The (100) surface of CsNa3O2 [C2/m] (6.7 Å film) was studied in LDA, where its calculated energy gap equals 1.11 eV.
A (100) slab of orthorhombic Mo2Re [Fmmm] (4.7 Å film) was studied in PBEsol, where its calculated energy gap equals 0.00 eV. Measurements on bulk Mo2Re (phase not stated) find a band gap of 0 eV (a metal, no gap).
monoclinic ZnCd3S3Se [Cm] was studied in HSE06@PBE, where its calculated energy gap equals 1.98 eV.
Within PBE0@PBE, a 2D sheet of monoclinic Hf2SnS3Se3 [Cm] (1 layer) is found to have a calculated energy gap of 1.91 eV.